DFT results

formula	case	theory	remark	optical permittivity perpendicular to c	optical permittivity along c
Sc-substituted wurtzite GaN (50% cation-site substitution)	film orientation (0001), +3% biaxial strain, Ga24Sc24N48 simulation cell, one quasi-random structure	r²SCAN+rVV10	this method missed its lab check	6.10	6.41
wurtzite AlN with Mg on 8.33% of the cation sites and Si on 8.33% of the cation sites	(0001) film at -1% biaxial strain, one quasi-random Al40Mg4Si4N48 cell	r²SCAN+rVV10	this method missed its lab check	4.19	4.41
wurtzite AlN with Y on 50% of the cation sites	stress-free, one quasi-random Al24Y24N48 cell	PBEsol	the same calculation in r2SCAN+rVV10 missed its lab check	6.03	6.20
B-substituted wurtzite Al0.75Sc0.25N (12.5% cation-site substitution)	fully relaxed, single Al30Sc12B6N48 SQS	r²SCAN+rVV10	this method missed its lab check	5.01	5.20
B-substituted wurtzite AlN (16.7% cation-site substitution)	film orientation (0001), +2% biaxial strain, Al40B8N48 simulation cell, one quasi-random structure	r²SCAN+rVV10	this method missed its lab check	4.40	4.51
Lu-substituted wurtzite AlN (16.7% cation-site substitution)	film orientation (0001), +1% biaxial strain, Al40Lu8N48 simulation cell, one quasi-random structure	r2SCAN	the same calculation in r2SCAN+rVV10 missed its lab check	4.63	4.80
B-substituted wurtzite Al0.67Sc0.33N (16.7% cation-site substitution)	film orientation (0001), +3% biaxial strain, Al24Sc16B8N48 simulation cell, one quasi-random structure	r²SCAN+rVV10	this method missed its lab check	5.30	5.50
wurtzite AlN alloyed with In and Gd at 12.5% and 12.5% of the cation sites, respectively	fully relaxed, single Al36In6Gd6N48 SQS	HSE06	the same calculation in r2SCAN+rVV10 missed its lab check	4.79	4.95